Computed values

Within DFT (r2SCAN), B_C–H complex near the SiO2/4H-SiC(11-20) interface (depth 2.2 Å in 4H-SiC, interface 1) (remark: one site in one model; shallow levels aren't counted) is found to have a stable charge state q at EF = EV (4H-SiC) of 1 e and a q at EF = E_CBM (4H-SiC) of 0.00 e.

Within B3LYP-D4/C-PCM, the third intermediate in the aqueous cleavage of the Si-N bond of Si(NHSiH3)(NH2)2-NH2 (a cluster model of silicon nitride) by HF with H3PO4 (3 further explicit waters, etchant at 1 mol/L, its parts already together, associative path; at this point: adduct) is found to have a Si-N bond distance (bond to the leaving group) of 1.972 Å.